First-principles data

## gaseous SeH(OtBu), name: (tert-butoxo)hydridoselenium
r2SCAN-D4//ωB97X-D3(BJ) results
remark: not checked against measurements; the ion is at best metastable
AIE: 8.04 eV

## gaseous B(NHMe)3, name: tris(methylamino)borane
PBE0-D3(BJ)//ωB97X-D3(BJ) results
remark: not checked against measurements
AIE: 7.77 eV

## gaseous CH3NC(CH3)CHC(CH3)NH
ωB97M-V//ωB97X-D3(BJ) results
remark: not checked against measurements
adiabatic ionisation potential (AIP) for forming the rearranged cation: 4.67 eV

## gaseous TiCl2(OSiH3), name: dichloro(siloxo)titanium
ωB97M-V//ωB97X-D3(BJ) results
remark: not checked against measurements
AIE: 8.48 eV

## gaseous Ge(SiH3)4, name: tetrakis(silyl)germane
PBE0-D3(BJ)//ωB97X-D3(BJ) results
remark: not checked against measurements
AIE: 8.55 eV
adiabatic electron affinity: 0.34 eV
VDE of the anion: 1.62 eV

## gaseous AlMe2F, name: fluorodimethylaluminium
r2SCAN-D4//ωB97X-D3(BJ) results
AIE: 9.36 eV

## gaseous MoF3(NH2), name: amidotrifluoromolybdenum
B2GP-PLYP-D3(BJ)//ωB97X-D3(BJ) results
remark: not checked against measurements
AIE: 8.09 eV
adiabatic electron affinity: 1.55 eV
VDE of the anion: 2.54 eV

## gaseous ScCl(SH), name: chloro(sulfanyl)scandium
ωB97M-V//ωB97X-D3(BJ) results
remark: not checked against measurements
AIE: 6.95 eV